{"compound": "Ni5Co4Fe4", "space_group": "No. 87", "system": "neutral V_Co, pure-element reservoirs, 26-atom supercell", "method": "vdW-DF2", "remark": "doubtful: it includes the strain energy of another functional's geometry", "formation energy E_f [eV]": 0.93}
{"compound": "NiK3O2", "space_group": "No. 92", "system": "neutral H_i, 24-atom simulation cell", "method": "r2SCAN", "greatest distance moved by any host atom [angstrom]": 0.232}